Simulation summary

SnNi7Ba8F32 (P1)
functional: r2SCAN+U
modulus of rigidity (G): 27 GPa
elastic modulus: 71 GPa

ZrSi2 (Cmcm), (111) surface
functional: DFT-PBEsol
WF: 4.04 eV
lab value: ZrSi2 (Cmcm): work function 3.95 eV

(11-20) Co3ZrB2 surface (P6/mmm)
functional: DFT (r2SCAN)
E_surf: 2.85 J/m2

ordered Mg0.6Hg0.4Te (I-4m2)
functional: r2SCAN+rVV10
net magnetic moment μ: 0.00 μ_B/atom

GaNb3N (Cmcm)
functional: DFT (r2SCAN)
E_form: -0.81 eV/atom

CaGa2O4 (calcium gallate) (Fd-3m), (100) slab
functional: r2SCAN+rVV10
E_surf: 0.90 J/m2

Ni16GeSi15O48 (P1)
functional: r2SCAN+U
largest atom-resolved magnetic moment: 1.73 Bohr magnetons
μ0M: 0.00 T
energy gain of the FM state over the most stable alternative spin configuration: -1 meV per magnetic atom

Mn3Al9Si (P63/mmc)
functional: DFT (r2SCAN)
RMS Fermi velocity vF,rms: 4.26 10⁵ m/s
Drude plasma frequency for E ∥ a: 3.57 eV
ħω_p,b: 3.57 eV
unscreened plasma frequency along c: 3.44 eV

Sc2Te3 (Fddd), Sc vacancy
functional: the study of a defect in HSE06 (with r2SCAN+rVV10's lattice and size correction)
donor level below the CBM (HSE06): 0.57 eV
acceptor transition level of the defect above the valence band maximum (HSE06): 0.03 eV

NdMn6Ge6 (Amm2), (001) surface, slab: large
functional: DFT (r2SCAN)
N adsorption energy (r2SCAN): -1.22 eV
O adsorption energy (r2SCAN): -0.76 eV
nitrogen adsorption energy minus oxygen adsorption energy with the r2SCAN meta-GGA functional: -0.456 eV

La3Si2O (Cmmm), (100) surface
functional: r2SCAN+rVV10
WF: 2.64 eV

rhombohedral Ir3Te8
functional: DFT (r2SCAN)
volumetric mass density: 9.66 g/cm³
E_hull (compound itself excluded from the hull): 26 meV atom⁻¹
cohesive energy Ec: 3.88 eV/atom
density of states at the Fermi energy: 0.30 per eV per atom